Computed values

formula  space group  case  method  result
Nb4Ga3  P6/mmm  -  DFT (r2SCAN)  second-order elastic constant C33 344.6 GPa; second-order elastic constant C44 87.69 GPa; ν_VRH 0.302; polycrystalline P-wave velocity 5.719 km/s; aggregate shear-wave velocity V_S 3.043 km/s; Debye temperature from elastic constants 398.5 K
anti-CdI2-type Ti2O  P-3m1  under +4.5% shear between [0001] and [1-100]  revTPSS  density of states within about 0.2 eV of the Fermi energy 0.359 states/eV per atom; average Fermi velocity 3.908 10⁵ m/s
CoRu7W2  P3m1  -  DFT-PBEsol  lattice parameter a 2.706 Å; unit cell dimension c 21.35 Å; mass per unit volume 13.91 g/cc; average distance from each atom to its closest neighbor 2.613 Å
InCuO  R-3m  -  N12  formation energy per atom -0.33 eV atom⁻¹
NbSi7C8  P3m1  -  hybrid DFT (HSE06)  density of states within about 0.4 eV of the Fermi energy 0.095 states/eV per atom
ZnCu2LiSc4  R-3m  -  r²SCAN+SOC  formation energy per atom -0.20 eV atom⁻¹
RuY2LiO6  C2/m  -  DFT-PBEsol  magnetization M 0.30 μ_B/atom
GaAl3La4  C2/m  -  rev-vdW-DF2  mean atomic volume 26.5 Å³ per atom